DFT results

polar orthorhombic (Pca21) ZrO2 with Ca on 3.12% of the cation sites, compensating vacancies on 1.56% of the O sites and uncompensated vacancies on 3.12% of the O sites (stress-free, one quasi-random Zr31CaO61 cell) was studied in r²SCAN+rVV10, where its mean net Bader charge of Ca equals 1.58 e, its mean net Bader charge of Zr equals 2.61 e and its mean net Bader charge of O equals -1.35 e.
Within ωB97M-V//ωB97X-D3(BJ), the gas-phase dissociation Pd(allyl)H⁺ (rearranged) → PdH⁺ + allyl (remark: not checked against measurements; unsure, as CCSD(T) disagrees) is found to have a fragmentation energy at 0 K of 3.92 eV.
Within LAK on r²SCAN geometries, an O atom (bonded to 3 Ga at 1.86 to 1.92 Å) in amorphous oxide with a metal composition of In:Ga:Zn = 2:3:1 (defect-free, quenched sample 1) (remark: such values missed their lab check; a learned potential made the glass) is found to have a nuclear quadrupole coupling constant C_Q of ¹⁷O of 6.36 MHz.
An O atom (bonded to 2 In, 1 Ga and 1 Zn; to 3 In and 1 Ga without the defect; 2.83 Å from the defect) at an O vacancy holding one H (charge -1; as H on metal; the missing O was bonded to 2 In and 1 Zn; nearest metals In at 1.9 Å, Zn at 2.2 Å, In at 2.2 Å, Ga at 3.3 Å and Ga at 3.6 Å) in non-crystalline InGaZnO₄ was studied in LAK on r²SCAN geometries (remark: such values missed their lab check; a learned potential made the glass; it may ionize in a larger cell; metals trap two of the electrons, and in HSE06 such forms are almost never as stable as charge +1; includes a lasting rearrangement of the glass), where its nuclear quadrupole coupling constant C_Q of ¹⁷O equals 3.35 MHz.
Within ωB97X-D3(BJ), the product complex for the gas-phase ligand-exchange reaction WF₆ + AlH₃ → WHF₅ + AlH₂F (singlet) is found to have an entropy relative to the separated reactants at 298 K and 1 bar of -124.2 J/(mol K), a W–Al distance for the extra bond between the two reactants of 2.92 Å, a Mayer bond order of the additional W–Al bond between the two reactants of 0.19, a W–H distance for the extra bond between the two reactants of 1.80 Å, a Mayer bond order of the additional W–H bond between the two reactants of 0.61 and a F–Al distance for the extra bond between the two reactants of 1.76 Å.
A surface Al atom (bonded to F and 4 O, and to Br of the adsorbate; 1.8 Å below the adsorbate-free surface's top heavy atom) beside intact adsorbed HBr on Al₂O₃ (amorphous, 7.2 surface F per nm²) (coverage 0.90 per nm²) was studied in r²SCAN+rVV10 (remark: one small patch, and a learned potential made the glass; the surface is metastable, as it has a lower form; a bond of the surface opens), where its interatomic distance between bonded Al and F atoms equals 1.81 Å, its shortest Al-O bond distance equals 1.82 Å, its longest Al–O bond length equals 2.07 Å and its surface–adsorbate Al–Br bond length equals 2.65 Å.
An N atom (bonded to 2 C and Zr; one of 3 alike) of intact adsorbed Zr(NMe2)4 on amorphous SiO2 with 4.1 OH per nm² (coverage 0.69 per nm²) was studied in r²SCAN+rVV10 (remark: one small patch, and a learned potential made the glass; the surface is metastable, as it has a lower form; at best metastable, as a reacted form is lower), where its shortest N-C bond distance equals 1.44 Å, its longest N–C bond length equals 1.45 Å, its interatomic distance between bonded N and Zr atoms equals 2.05 Å and its vertical position with respect to the top non-H surface atom prior to adsorption equals 2.4 Å.
Within ωB97M-V/SMD//B3LYP-D4, the first transition state in the aqueous oxidation of the Si-Si bond of Si(SiH3)2(OH)-SiH3 (a cluster model of silicon) by H2O2 with NH3 (3 further explicit waters, etchant at 1 mol/L, its parts already together, multistep oxidation; at this point: Si-O forms and H transfer) is found to have a WBI of the Si–Si bond to the leaving group of 0.92, an IAO atomic charge at the Si centre of 0.62 e, a net atomic charge of the leaving Si from IAO population analysis of 0.33 e and a Wiberg bond index of the forming Si–O bond of 0.23.
Within DD-r²SCAN, P_Si in beta-N₄Si₃ (net spin 1 μB at charge -2 and 0 μB at charge -3) (remark: it has rearranged away from the named sites; one charge is never the lowest (negative U); such barriers missed their lab check, and real ones can be far lower) is found to have a classical electron capture barrier at charge -2 from the configuration coordinate diagram of 0.02 eV and a non-radiative electron-capture barrier by Marcus theory, starting from charge state -2 of 0.01 eV.
An H atom (neighbours Zn at 1.69 Å (which has 3 O), In at 1.84 Å (5 O); nearest O at 2.45 and 2.54 Å) at interstitial H (charge -1; as H on metal; nearest metals Zn at 1.7 Å, In at 1.8 Å, Zn at 2.5 Å, In at 2.8 Å and Zn at 3.3 Å) in amorphous In-Zn-O with In:Zn = 1:1 was studied in r²SCAN (remark: such values missed their lab check, which had only other elements; a learned potential made the glass; usually not the lowest form at this charge), where its ²H quadrupole coupling constant C_Q equals 0.080 MHz and its quadrupolar asymmetry equals 0.06.
Within binary-encounter-Bethe (BEB) theory on Hartree-Fock orbitals with an ωB97M-V threshold, gaseous IrClBr (name: bromochloroiridium) (remark: not checked against measurements; Hartree-Fock's electronic state may differ from DFT's) is found to have an electron collisional ionisation rate coefficient in a Maxwellian plasma with kT_e = 2 eV of 2.3e-16 m³/s, an electron collisional ionisation rate coefficient in a Maxwellian plasma with kT_e = 3 eV of 2.2e-15 m³/s, an electron collisional ionisation rate coefficient in a Maxwellian plasma with kT_e = 5 eV of 1.5e-14 m³/s and an electron collisional ionisation rate coefficient in a Maxwellian plasma with kT_e = 10 eV of 8.2e-14 m³/s.
Within r²SCAN, a freestanding (111) thin film (t = 2.3 nm) of Al [No. 225] (10 atomic layers) (remark: not checked against measurements) is found to have an energy per atom relative to the bulk crystal at 0 K of 0.080 eV atom⁻¹ and a surface excess energy based on nominal area at 0 K of 0.93 J/m².
Within r²SCAN+rVV10, a surface Ti atom (bonded to 5 N, and to Cl of the adsorbate; 0.1 Å below the adsorbate-free surface's top heavy atom; one of 2 alike) beside the adsorbed product of the step HfCl3* → HfCl2* + Cl* (earlier: HfCl4 dissociates at its bond to Cl) on clean (100)-oriented TiN surface (coverage 0.86 per nm²) (remark: the product may have lower forms) is found to have a shortest Ti-N bond distance of 2.04 Å, a longest Ti–N bond length of 2.23 Å and a surface–adsorbate Ti–Cl bond length of 2.65 Å.
Within RPBE on r²SCAN geometries, a knocked-on oxygen atom in HfO₂ (monoclinic baddeleyite structure, axes a < b < c, β = 99°, bonded to 3 Hf, 192-atom cell at 0 K, kicked about 3° off the line of one of its bonds, towards that neighbour, 3° from pointing at a bonded neighbour, 68° from the c axis, on a line that passes 0.1 Å from the Hf atom 2.0 Å ahead, one trajectory after a recoil of 35.7 eV) (remark: not checked against measurements; the pseudopotentials are a few % off in the closest collision) is found to have a trajectory maximum of E_pot − E_pot(perfect crystal) of 33.12 eV.
the gas-phase dissociative electron attachment e⁻ + TeCl(NHMe) → TeCl⁻ + NHMe was studied in ωB97M-V//ωB97X-D3(BJ) (remark: not checked against measurements), where its minimum energy thermochemically required for the reaction at 0 K equals -0.16 eV.
Nᵢ in monoclinic Ga₂O₃ (net spin 1 μB at charge +2 and 2 μB at charge +1, in a metastable form at charge +2) was studied in HISS (remark: the host also self-traps holes; such values missed their lab check), where its E_opt (vertical), hole photoionization to the valence band from charge +2 equals 3.79 eV.
Interstitial Cl in wurtzite CdS [P63mc] was studied in r²SCAN+rVV10 with HSE06 band edges (remark: a lower state may be missing), where its ε(+1/-1) − E_v equals 0.99 eV and its E_c − ε(+1/-1) equals 1.24 eV.
Within RPBE ΔSCF on r²SCAN+rVV10 geometries, an O atom (bonded to C, and to Ru of the surface) of intact adsorbed acetic acid on (0001) face of ruthenium with 25% of its hcp hollows filled by oxygen in a 2×2 superstructure (coverage 0.99 per nm²) (remark: not checked against measurements) is found to have a BE(O 1s) + Φ(adsorbate-free surface) − BE(O 1s, O bonded to C in AcOH gas) of -1.05 eV.
InGaZnO₄:F (R3m, 6.25% substitution on the O site, [F] = 3.1×10²¹ cm⁻³) (crystal with Ga and Zn in separate layers, periodic array of neutral dopants, site beside 1 Ga and 3 Zn, at the undoped r2SCAN lattice, site symmetry 3m, no spin-orbit coupling) was studied in r²SCAN (remark: not checked against measurements; another form is close in energy, and other methods may prefer it), where its no. of mobile electrons per dopant atom equals 1.
Within rev-vdW-DF2, O₂ on the mixed aluminum/iridium-terminated IrAl (110) surface (remark: some starts fell apart, so it may be short-lived) is found to have a ΔZPVE on adsorption of 0.04 eV, a q_Bader(ads) of -1.21 e, a ΔΦ upon adsorption (1 adsorbate per 1.02 nm²) of 0.36 eV and a top harmonic vibrational frequency of the adsorbed species of 726 cm⁻¹.
gallium-doped Si₃Ge (P-4m2) containing 3.8×10²⁰ cm⁻³ of substitutional Ga_Ge (3.12% of that sublattice) (ordered alloy, periodic array of neutral dopants, at the undoped r2SCAN lattice, no spin-orbit coupling) was studied in LAK on r²SCAN geometries (remark: not checked against measurements), where its hole–dopant coupling strength (RMS matrix element × cell volume, Δk = 0.49 Å⁻¹, 0.25 eV from the VBM) equals 28 eV Å³.
the reaction SiClN(C(CH3)(NCH(CH3)2))(CH(CH3)2)* → iPr-amd* + SiCl* on Si-terminated NiSi2(111) (iPr-amd: N,N'-diisopropylacetamidinate) was studied in RPBE//rev-vdW-DF2 (remark: the barrier may be too low, as DFT didn't follow the whole path), where its activation barrier relative to the adsorbed reactant equals 0.61 eV.
H in an interstitial position at the (211) twin GB of C11b WSi₂ (one solute atom per 0.85 nm²) was studied in r²SCAN (remark: not checked against measurements), where its Rice-Wang change in work of separation per solute atom, solute left in its as-cleaved position (negative if embrittling) equals -1.14 eV, its change in the Griffith work of interfacial separation due to the solute (solute left at the site where cleavage finds it) equals -0.21 J/m² and its segregation energy to the free surface from an interstitial site in bulk WSi₂, solute left where cleavage leaves it (negative if bound) equals -1.95 eV.
The reaction SiH4(g) + H* → SiH3* + H2(g) (exchange with a surface group; the molecule's Si atom gives one of its own H atoms to the leaving group, and takes the surface's) at a surface Si atom on strained Si₀.₅Ge₀.₅(001)-(2×1):H, lattice-matched in plane to Si (strain −2.0%) (2.36 nm² cell) was studied in ωB97M-V//r²SCAN+rVV10 (remark: not checked against measurements; one random arrangement of the alloy), where its adsorption energy before reaction (negative if bound) equals -0.27 eV, its overall reaction energy, from separated reactants to separated products equals -0.10 eV, its reaction energy ΔE, separated reactants → adsorbed products (before desorption) equals -0.15 eV and its desorption energy of the gaseous product equals 0.05 eV.